Simulation summary

Cu3Pt2 (space group R-3m), -1.2% equibiaxial strain in (0001); vdW-DF-C09; mean atomic volume 13.0 Å^3/atom
AlGa2ScN4 (space group Pmm2); GGA-PBEsol; theoretical minimum vertical band gap 2.690 eV
Zn5MgGeO8 (space group Immm); r2SCAN+D3(BJ)-ATM; mean atomic volume 10.1 Å^3/atom
WNi2 (space group Immm), +2% biaxial strain in the (001) plane; r²SCAN; mean atomic volume 12.4 Å^3/atom
BaSr5SPo3Te2 (space group Cm); GAM; hole effective mass m_h* harmonically averaged over directions 0.369 mₑ
PbSiGe6 (space group I-4), +3% equibiaxial strain in (001); optB86b-vdW; mean atomic volume 26.2 Å^3/atom
K2CoF2Br2 (space group C2/m); BEEF-vdW; max. atomic spin moment m_s 2.586 μ_B
InLaF6 (space group Fm-3m); WC; theoretical minimum vertical band gap 6.223 eV
Mg2Sr3BaAs2P2 (space group Cm); r2SCAN+D3(BJ); effective mass of electrons 0.43 mₑ
As4Se5 (space group P2_1/m); r2SCAN50; theoretical minimum vertical band gap 4.380 eV
Mn6V4TiHf (space group I4/mmm); GGA-PBEsol; B_0 226 GPa
Mg2GeS4 (space group I-42m); r²SCAN; heat of formation -1.13 eV/atom